First-principles data

1. Mg5AuZn2 (Fmmm), neutral Mg-on-Zn antisite, 32-atom cell, from the pure elements: HSE06 (remark: doubtful: it includes the strain energy of another functional's geometry) formation energy E_f 0.9 eV
2. cadmium monoxide (CdO) (Pm-3n), neutral point defect V_Cd, 24-atom cell, Cd-rich: LDA (remark: doubtful: it includes the strain energy of another functional's geometry) formation energy E_f 4.8 eV